Calculated properties

[RPBE//r2SCAN+rVV10] hydroxylated monoclinic ZrO2(001) surface bearing 7.5 bridging OH/nm², after 0.9 OH/nm² were substituted by Cl, reaction OH(surface) + 1/2 Cl2(g) → Cl(surface) + 1/2 O2(g) + 1/2 H2(g), 1.07 nm² surface cell (remark: not checked against measurements): mean reaction energy (from zero up to this coverage) = 1.49 eV
[rev-vdW-DF2//r2SCAN+rVV10] initially bare cubic TaN(100), after replacing 7.8 N per nm² by 3 F each, reaction N(surface) + 3/2 F2(g) → 3 F(surface) + 1/2 N2(g), 0.77 nm² cell (remark: not checked against measurements; a rebuilt layer, which a real surface needn't reach; r2SCAN+rVV10's magnetism here may be an artefact; the slab may be too thin; the starting surface has a lower form): mean reaction energy (from zero up to this coverage) = -10.79 eV
[r2SCAN+rVV10] clean Ag(111) surface after uptake of 6.9 F atoms/nm², reaction HF(g) → F(surface) + 1/2 H2(g), 0.86 nm² surface cell (remark: this method missed its lab check): mean reaction energy (from zero up to this coverage) = 0.06 eV
[rev-vdW-DF2//r2SCAN+rVV10] initially bare amorphous Al2O3, after replacing 9.9 O per nm² by S, reaction O(surface) + 1/2 S2(g) → S(surface) + 1/2 O2(g), 1.11 nm² cell (remark: not checked against measurements; a rebuilt layer, which a real surface needn't reach; one patch of a glass that a learned potential made; the slab may be too thin): mean reaction energy (from zero up to this coverage) = 2.30 eV
[r2SCAN+rVV10] N-covered Ge(100) at 12.5 N atoms/nm², starting from the clean p(2×2) buckled-dimer surface, reaction 1/2 N2(g) → N(surface), 1.28 nm² surface cell (remark: this method missed its lab check on metals; a rebuilt layer, which a real surface needn't reach): mean reaction energy (from zero up to this coverage) = -0.01 eV, mean reaction energy (from 9.4 per nm² up to this coverage) = -0.18 eV
[HSE06//r2SCAN+rVV10] Br-substituted H/4H-SiC(0001) (one H atop each outermost Si, 1.0 H per nm² replaced), reaction H(surface) + HBr(g) → Br(surface) + H2(g), 0.98 nm² surface cell (remark: r2SCAN+rVV10 missed its lab check on metals; on the hexagonally stacked one of this polytype's two terraces): mean reaction energy (from zero up to this coverage) = -0.69 eV
[RPBE//r2SCAN+rVV10] initially bare tetragonal SrTiO3(001), TiO2-ended, after replacing 7.4 O per nm² by 2 Cl each, reaction O(surface) + 2 HCl(g) → 2 Cl(surface) + H2O(g), 1.21 nm² cell (remark: not checked against measurements; a rebuilt layer, which a real surface needn't reach): mean reaction energy (from zero up to this coverage) = -1.02 eV, mean reaction energy (from 5.0 per nm² up to this coverage) = -0.93 eV
[r2SCAN+rVV10] diamond(100)-(2×1), with one H on each dimer atom, after adsorbing 7.9 O per nm², reaction 1/2 O2(g) → O(surface), 1.01 nm² surface cell (remark: this method missed its lab check on metals): mean reaction energy (from zero up to this coverage) = -1.87 eV, mean reaction energy (from 2.0 per nm² up to this coverage) = -1.90 eV